Ca2Cu4SiGe (P-3m1), substitutional Pd on the Cu site (next to 3 Cu and 3 Si), substituted fraction x = 1/16; r2SCAN; N(E) within ~0.4 eV of E_F: 0.352 states/eV per atom
Hf4Ni3P8 (P-4m2); BEEF-vdW; N(E) within ~0.4 eV of E_F: 0.432 states/eV per atom
Co2ZrSi2 (I4/mmm), substitutional Mg on the Co site, substituted fraction x = 1/10; BLYP; N(E) within ~0.4 eV of E_F: 0.586 states/eV per atom
A15 Mo3Al, substitutional Cr on the Al site, substituted fraction x = 1/8; PBEsol; N(E) within ~0.4 eV of E_F: 0.574 states/eV per atom; spin polarization around the Fermi energy: 3.77 %; total magnetization of the cell: 0.509 μB; largest on-site spin moment: 0.448 μB
IrPd2Te6 (P-31m), neutral vacancy on the Pd sublattice, cell size N_atoms = 27; r2SCAN+SOC; N(E) within ~0.4 eV of E_F: 0.383 states/eV per atom
MgRh2PtB (P4/mmm), neutral vacancy on the Rh sublattice, cell size N_atoms = 30; SOGGA11; N(E) within ~0.4 eV of E_F: 0.629 states/eV per atom
Ti4O5 (I4/m); GFN1-xTB (tight binding); N(E) within ~0.4 eV of E_F: 2.155 states/eV per atom
Ca2Ni4AlSi3 (C222), substitutional Ge on the Si site (4-fold site), substituted fraction x = 1/9; OFR2; N(E) within ~0.4 eV of E_F: 0.621 states/eV per atom
Ta3W2Mo3 (R-3m), neutral B interstitial, 32-atom cell; PBEsol; N(E) within ~0.4 eV of E_F: 0.528 states/eV per atom
SrNiSi2 (R-3m); r2SCAN; N(E) within ~0.4 eV of E_F: 0.334 states/eV per atom
Mg2MnPd3 (P-3m1), neutral Pd on the Mn site, cell size N_atoms = 36; PBEsol (remark: not the ground state); N(E) within ~0.4 eV of E_F: 0.432 states/eV per atom; spin polarization around the Fermi energy: -20.26 %; total magnetization of the cell: 21.85 μB; largest on-site spin moment: 3.938 μB
RuNiGaAl (Pmmm), substitutional Sn on the Al site, doped with 25% tin; WC; N(E) within ~0.4 eV of E_F: 0.410 states/eV per atom